Simulation summary

Formula & Symmetry & Functional & Remark & Result \\
\hline
PbCdTe2 & #156 & mTASK & - & direction-averaged hole mass mh (harmonic mean) 0.644 m_e \\
SrTaNO2 & #99 & mBJ & - & direction-averaged hole mass mh (harmonic mean) 1.496 m_e \\
RbGeSbBr6 & #149 & optB88-vdW & doubtful: it relaxed to a cell whose proportions differ from the given one's by over 8% & direction-averaged hole mass mh (harmonic mean) 3.395 m_e; GH 4.42 GPa; E_VRH 12.07 GPa; elastic stiffness c11 26.73 GPa; elastic stiffness c12 18.04 GPa \\
NbRuAs & #216 & LDA & doubtful: the gap is so narrow that the bands may be inverted & direction-averaged hole mass mh (harmonic mean) 0.606 m_e \\
In2H2O2SeS & Pm & r²SCAN+D4 & doubtful & direction-averaged hole mass mh (harmonic mean) 0.528 m_e \\
LiCa2NS & P4/mmm & GGA-PBEsol & doubtful & direction-averaged hole mass mh (harmonic mean) 0.436 m_e \\
LiTaSe2 & #187 & GGA-PBEsol & - & direction-averaged hole mass mh (harmonic mean) 0.905 m_e; elastic stiffness c11 164.2 GPa; elastic stiffness c12 36.33 GPa; elastic stiffness c13 34.53 GPa; elastic stiffness c33 130.0 GPa \\
Lu4S3O4 & #38 & r²SCAN+D3(BJ) & - & direction-averaged hole mass mh (harmonic mean) 0.778 m_e \\